crystal & theory & remark & hopping rate per path in the easiest direction at 400 °C [s⁻¹] \\
\hline
Ni adatom on bare TiC(100) & transition-state theory on r2SCAN+rVV10 & this method missed its lab check on barriers; only a scale, as the barrier is under 3 kT & 3e+11 \\